DFT results

- orthorhombic K2LiFeO3 in Cmme, no. 67: HSE calculated bandgap energy 4.49 eV
- tetragonal AgIn3As2S2 in P-4m2, no. 115, (001) face: r2SCAN+rVV10 valence band maximum below the vacuum level 5.92 eV
- monoclinic Ca2MoO5 in C2, no. 5: r²SCAN ΔH_f -2.80 eV/atom
- CaSi2O5 in P-1: r²SCAN G-modulus 83 GPa, E-modulus 208 GPa
- orthorhombic ZrNiH3 in Cmcm, no. 63: r²SCAN G-modulus 74 GPa, E-modulus 192 GPa
- orthorhombic NdNiRu in Imma, no. 74: r²SCAN G-modulus 41 GPa, E-modulus 111 GPa
- cubic Sr2RuH6 in Fm-3m, no. 225: r²SCAN bulk modulus K 53 GPa
- K2Ga2Sb2O7 in P-3m1, (0001) surface: r²SCAN valence band maximum below the vacuum level 5.01 eV